1. AgLiSe [P4/mmm]: PBEsol formation energy from the elements -0.4 eV/atom